DFT results

hafnium mononitride (HfN) (space group Fm-3m), suspended 0.43 nm diameter [111]-oriented nanowire, 10 atoms per repeat, as Hf5N5 by RPBE on rescaled r2SCAN geometries (remark: not checked against measurements) → per-atom excess energy E_exc vs. bulk (0 K) 1.624 eV/atom, excess energy per unit nominal surface area at 0 K 2.40 J/m2
TiSi2 (space group Cmcm), free-standing 1.51 nm diameter [001] nanowire, 45 atoms per repeat, as Ti15Si30 by PBEsol on rescaled r2SCAN geometries (remark: not checked against measurements) → per-atom excess energy E_exc vs. bulk (0 K) 0.488 eV/atom, excess energy per unit nominal surface area at 0 K 2.10 J/m2
nickel (Ni) (space group Fm-3m), freestanding 1-nm-thick (111)-oriented thin film, 5 atomic layers by RPBE on rescaled PBEsol geometries (remark: not checked against measurements) → per-atom excess energy E_exc vs. bulk (0 K) 0.229 eV/atom, excess energy per unit nominal surface area at 0 K 1.68 J/m2
palladium monosilicide (PdSi) (space group Pnma), suspended 0.93 nm diameter [001]-oriented nanowire, 28 atoms per repeat, as Pd14Si14 by PBEsol on rescaled r2SCAN geometries (remark: not checked against measurements; partly reconstructed from the ideal cut) → per-atom excess energy E_exc vs. bulk (0 K) 0.685 eV/atom, excess energy per unit nominal surface area at 0 K 1.74 J/m2
titanium monosilicide (TiSi) (space group Pnma), freestanding 1.95-nm-thick (100)-oriented thin film, 24 atomic layers, both faces Ti-terminated and cut 0.86 Å above the next Si layer by r²SCAN (remark: not checked against measurements) → per-atom excess energy E_exc vs. bulk (0 K) 0.233 eV/atom, excess energy per unit nominal surface area at 0 K 2.47 J/m2
zirconium disilicide (ZrSi2) (space group Cmcm), suspended 0.83 nm diameter [100]-oriented nanowire, 12 atoms per repeat, as Zr4Si8 by r²SCAN (remark: not checked against measurements; partly reconstructed from the ideal cut) → per-atom excess energy E_exc vs. bulk (0 K) 0.913 eV/atom, excess energy per unit nominal surface area at 0 K 1.82 J/m2
Al3Hf (space group I4/mmm), free-standing 0.63 nm diameter [001] nanowire, D022 structure, 16 atoms per repeat, as Al12Hf4 by RPBE on rescaled r2SCAN geometries (remark: not checked against measurements; partly reconstructed from the ideal cut) → per-atom excess energy E_exc vs. bulk (0 K) 1.114 eV/atom, excess energy per unit nominal surface area at 0 K 1.60 J/m2
tantalum mononitride (TaN) (space group P-6m2), freestanding 2.94-nm-thick (11-20)-oriented thin film, 20 atomic layers by RPBE on rescaled r2SCAN geometries (remark: not checked against measurements) → per-atom excess energy E_exc vs. bulk (0 K) 0.132 eV/atom, excess energy per unit nominal surface area at 0 K 2.83 J/m2
OsAl (space group Pm-3m), free-standing 0.57 nm diameter [110] nanowire, 8 atoms per repeat, as Al4Os4 by PBEsol on rescaled r2SCAN geometries (remark: not checked against measurements; partly reconstructed from the ideal cut) → per-atom excess energy E_exc vs. bulk (0 K) 1.654 eV/atom, excess energy per unit nominal surface area at 0 K 2.80 J/m2
Ru2Al3 (space group I4/mmm), free-standing 0.66 nm thick (101) film, 11 atomic layers, both faces Al-terminated and cut 0.58 Å above the next Al layer by PBEsol on rescaled r2SCAN geometries (remark: not checked against measurements) → energy per atom relative to the bulk crystal at 0 K (excess atoms referenced to Al metal) 0.467 eV/atom, E_excess/A_nominal at 0 K (surplus atoms vs. metallic Al) 1.84 J/m2
zirconium trialuminide (Al3Zr) (space group I4/mmm), suspended 1.36 nm diameter [110]-oriented nanowire, D023 structure, 48 atoms per repeat, as Al36Zr12 by RPBE on rescaled r2SCAN geometries (remark: not checked against measurements) → per-atom excess energy E_exc vs. bulk (0 K) 0.489 eV/atom, excess energy per unit nominal surface area at 0 K 1.52 J/m2
ditantalum silicide (Ta2Si) (space group I4/mcm), suspended 0.48 nm diameter [110]-oriented nanowire, 10 atoms per repeat, as Ta6Si4 by RPBE on rescaled r2SCAN geometries (remark: not checked against measurements) → per-atom excess energy E_exc vs. bulk (0 K, extra atoms vs. diamond Si) 1.906 eV/atom, 0 K surface excess energy per nominal area with a diamond-cubic silicon reservoir for off-stoichiometric atoms 2.26 J/m2
purple gold (AuAl2) (space group Fm-3m), freestanding 0.5-nm-thick (100)-oriented thin film, 3 atomic layers, both faces Al-terminated by PBEsol on rescaled r2SCAN geometries (remark: not checked against measurements) → energy per atom relative to the bulk crystal at 0 K (excess atoms referenced to Al metal) 0.699 eV/atom, E_excess/A_nominal at 0 K (surplus atoms vs. metallic Al) 1.55 J/m2
Al3Ir (space group P63/mmc), free-standing 0.92 nm diameter [10-10] nanowire, 32 atoms per repeat, as Al24Ir8 by RPBE on rescaled r2SCAN geometries (remark: not checked against measurements; partly reconstructed from the ideal cut) → per-atom excess energy E_exc vs. bulk (0 K) 0.617 eV/atom, excess energy per unit nominal surface area at 0 K 1.45 J/m2
TaSi2 (space group P6222), free-standing 0.87 nm thick (0001) film, 4 atomic layers by r²SCAN (remark: not checked against measurements) → per-atom excess energy E_exc vs. bulk (0 K) 0.513 eV/atom, excess energy per unit nominal surface area at 0 K 2.49 J/m2
Os2Al3 (space group I4/mmm), free-standing 1.5 nm diameter [100] nanowire, 40 atoms per repeat, as Al24Os16 by r²SCAN (remark: not checked against measurements; magnetic here, unlike the bulk, perhaps spuriously) → per-atom excess energy E_exc vs. bulk (0 K) 0.549 eV/atom, excess energy per unit nominal surface area at 0 K 2.41 J/m2
niobium metal (Nb) (space group Im-3m), suspended 2.05 nm diameter [100]-oriented nanowire, 60 atoms per repeat by RPBE on rescaled r2SCAN geometries (remark: not checked against measurements) → per-atom excess energy E_exc vs. bulk (0 K) 0.463 eV/atom, excess energy per unit nominal surface area at 0 K 2.05 J/m2
IrAl (space group Pm-3m), suspended 2.44 nm diameter [100]-oriented nanowire, 104 atoms per repeat, as Al52Ir52 by RPBE on rescaled r2SCAN geometries (remark: not checked against measurements) → per-atom excess energy E_exc vs. bulk (0 K) 0.300 eV/atom, excess energy per unit nominal surface area at 0 K 2.13 J/m2
titanium trialuminide (Al3Ti) (space group I4/mmm), freestanding 2.97-nm-thick (112)-oriented thin film, D022 structure, 13 atomic layers by PBEsol on rescaled r2SCAN geometries (remark: not checked against measurements) → per-atom excess energy E_exc vs. bulk (0 K) 0.110 eV/atom, excess energy per unit nominal surface area at 0 K 1.68 J/m2
platinum monosilicide (PtSi) (space group Pnma), suspended 1.17 nm diameter [100]-oriented nanowire, 40 atoms per repeat, as Pt20Si20 by r²SCAN (remark: not checked against measurements; partly reconstructed from the ideal cut) → per-atom excess energy E_exc vs. bulk (0 K) 0.470 eV/atom, excess energy per unit nominal surface area at 0 K 1.46 J/m2
tantalum heminitride (Ta2N) (space group P-3m1), suspended 0.47 nm diameter [2-1-10]-oriented nanowire, 4 atoms per repeat, as Ta2N2 by PBEsol on rescaled r2SCAN geometries (remark: not checked against measurements) → excess energy over the bulk crystal (0 K, surplus atoms referred to N2) 1.485 eV/atom, excess energy per nominal surface area (0 K, surplus atoms referred to N2) 2.11 J/m²
Mo3Al (space group Pm-3n), suspended 0.56 nm diameter [100]-oriented nanowire, 8 atoms per repeat, as Al2Mo6 by PBEsol on rescaled r2SCAN geometries (remark: not checked against measurements) → per-atom excess energy E_exc vs. bulk (0 K) 2.050 eV/atom, excess energy per unit nominal surface area at 0 K 3.06 J/m2